First-principles data

RbSr2NF2 (P-3m1) | DD-RSH-CAM with spin-orbit coupling | theoretical DD-RSH-CAM minimum direct gap minus fundamental gap 0.13 eV
AgSrSeF (#129) | DD-RSH-CAM with spin-orbit coupling | theoretical DD-RSH-CAM minimum direct gap minus fundamental gap 0.00 eV
orthorhombic calcium zirconate | DD-RSH-CAM with spin-orbit coupling | theoretical DD-RSH-CAM minimum direct gap minus fundamental gap 0.00 eV
CsKAgSeBr (Cmc21) | DD-RSH-CAM with spin-orbit coupling | theoretical DD-RSH-CAM minimum direct gap minus fundamental gap 0.00 eV
Al$_3$Be$_3$Dy$_4$As$_9$ (#164) | DD-RSH-CAM (remark: 4f levels left out) | theoretical DD-RSH-CAM minimum direct gap minus fundamental gap 0.02 eV
HfAgCsSe$_3$ (#63) | DD-RSH-CAM with spin-orbit coupling | theoretical DD-RSH-CAM minimum direct gap minus fundamental gap 0.00 eV
KY2SbTe2 (P-3m1) | DD-RSH-CAM with spin-orbit coupling | theoretical DD-RSH-CAM minimum direct gap minus fundamental gap 1.26 eV
GaHg$_3$F$_6$ (#166) | DD-RSH-CAM with spin-orbit coupling | theoretical DD-RSH-CAM minimum direct gap minus fundamental gap 0.02 eV
PaYO$_4$ (#12) | DD-RSH-CAM with spin-orbit coupling | theoretical DD-RSH-CAM minimum direct gap minus fundamental gap 0.02 eV
In3GaN4 (Pmn21) | DD-RSH-CAM with spin-orbit coupling | theoretical DD-RSH-CAM minimum direct gap minus fundamental gap 0.00 eV
ordered Ba$_{0.5}$Ca$_{0.5}$H$_2$ (#14) | DD-RSH-CAM with spin-orbit coupling | theoretical DD-RSH-CAM minimum direct gap minus fundamental gap 0.17 eV
K8Tl3Nb2O6F9 (I4/mmm) | DD-RSH-CAM with spin-orbit coupling | theoretical DD-RSH-CAM minimum direct gap minus fundamental gap 1.26 eV
Sn$_5$Ag$_3$P$_6$ (#217) | DD-RSH-CAM with spin-orbit coupling | theoretical DD-RSH-CAM minimum direct gap minus fundamental gap 0.03 eV
Na3BN2 (P21/c) | DD-RSH-CAM | theoretical DD-RSH-CAM minimum direct gap minus fundamental gap 0.17 eV
Ca3BiI3 (Pmmm) | DD-RSH-CAM with spin-orbit coupling | theoretical DD-RSH-CAM minimum direct gap minus fundamental gap 0.03 eV
HfGeSe$_3$ (#148) | DD-RSH-CAM with spin-orbit coupling | theoretical DD-RSH-CAM minimum direct gap minus fundamental gap 0.48 eV